First-principles data

Formula & Symmetry & Functional & Result \\
\hline
K3CeBi3S8 & R-3m & r2SCAN+rVV10 & average QTAIM charge of K 0.82 e; average QTAIM charge of Ce 1.95 e; average QTAIM charge of Bi 1.40 e; average QTAIM charge of S -1.07 e \\
TaRu3 & Pnma & r²SCAN & average QTAIM charge of Ta 1.26 e; average QTAIM charge of Ru -0.42 e \\
CaLaAg4 & Imm2 & r²SCAN & average QTAIM charge of Ca 1.40 e; average QTAIM charge of La 1.47 e; average QTAIM charge of Ag -0.72 e \\
C26H26Br2N4O2 & P-1 & r2SCAN+rVV10 & average QTAIM charge of C 0.26 e; average QTAIM charge of H 0.04 e; average QTAIM charge of O -1.22 e; average QTAIM charge of N -1.32 e; average QTAIM charge of Br -0.07 e \\
TiGeSi & C2/c & r²SCAN & average QTAIM charge of Ti 1.27 e; average QTAIM charge of Ge -0.61 e; average QTAIM charge of Si -0.65 e \\
Zr6RhAl2 & P-62m & r²SCAN & average QTAIM charge of Zr 0.87 e; average QTAIM charge of Rh -2.27 e; average QTAIM charge of Al -1.47 e \\
Rb3BrF2 & Immm & r2SCAN+rVV10 & average QTAIM charge of Rb 0.87 e; average QTAIM charge of Br -0.83 e; average QTAIM charge of F -0.88 e \\
Pd2AsSe3 & C2/m & r²SCAN & average QTAIM charge of Pd 0.17 e; average QTAIM charge of As 0.23 e; average QTAIM charge of Se -0.19 e \\
C12H10FN3O & P21 & r2SCAN+rVV10 & average QTAIM charge of C 0.09 e; average QTAIM charge of H 0.13 e; average QTAIM charge of O -0.64 e; average QTAIM charge of N -0.32 e; average QTAIM charge of F -0.70 e \\
Ca2MgPd & P4/mmm & r²SCAN & average QTAIM charge of Ca 1.27 e; average QTAIM charge of Mg -0.75 e; average QTAIM charge of Pd -1.78 e \\
ScPSe3 & R-3 & r2SCAN+rVV10 & average QTAIM charge of Sc 1.70 e; average QTAIM charge of P 0.33 e; average QTAIM charge of Se -0.68 e \\
ThCd3 & P63/mmc & r²SCAN & average QTAIM charge of Th 1.49 e; average QTAIM charge of Cd -0.50 e \\
Ca3ZnIn12 & P4/mmm & r²SCAN & average QTAIM charge of Ca 1.30 e; average QTAIM charge of Zn -0.07 e; average QTAIM charge of In -0.32 e \\
TiMn3P2 & C2/m & r²SCAN & average QTAIM charge of Ti 1.42 e; average QTAIM charge of Mn 0.40 e; average QTAIM charge of P -1.31 e \\
KY(SeO3)2 & Pnma & r²SCAN & average QTAIM charge of K 0.88 e; average QTAIM charge of Y 2.33 e; average QTAIM charge of Se 2.07 e; average QTAIM charge of O -1.22 e \\
InI2 & Pnna & r2SCAN+rVV10 & average QTAIM charge of In 0.91 e; average QTAIM charge of I -0.46 e \\
Mn5Pd4Au & P4/mmm & r²SCAN & average QTAIM charge of Mn 0.80 e; average QTAIM charge of Pd -0.79 e; average QTAIM charge of Au -0.82 e \\
Pt3Cu2Au & P-3m1 & r²SCAN & average QTAIM charge of Pt -0.26 e; average QTAIM charge of Cu 0.37 e; average QTAIM charge of Au 0.04 e \\
C8H14F3PS & P-1 & r2SCAN+rVV10 & average QTAIM charge of C 0.01 e; average QTAIM charge of H 0.03 e; average QTAIM charge of P 2.53 e; average QTAIM charge of S -1.04 e; average QTAIM charge of F -0.67 e \\
TeF4 & C2/c & r2SCAN+rVV10 & average QTAIM charge of Te 2.78 e; average QTAIM charge of F -0.70 e \\
BaYCo4O7 & Cc & r2SCAN+U & average QTAIM charge of Ba 1.59 e; average QTAIM charge of Y 2.25 e; average QTAIM charge of Co 1.36 e; average QTAIM charge of O -1.33 e \\
SrIr3Sn2 & P6/mmm & r²SCAN & average QTAIM charge of Sr 1.45 e; average QTAIM charge of Ir -0.92 e; average QTAIM charge of Sn 0.66 e \\
PuFeAl & C2/m & r²SCAN & average QTAIM charge of Pu 0.78 e; average QTAIM charge of Fe -1.21 e; average QTAIM charge of Al 0.43 e \\
Na2Cr2SiS6 & C2/m & r²SCAN & average QTAIM charge of Na 0.86 e; average QTAIM charge of Cr 1.42 e; average QTAIM charge of Si 2.49 e; average QTAIM charge of S -1.17 e \\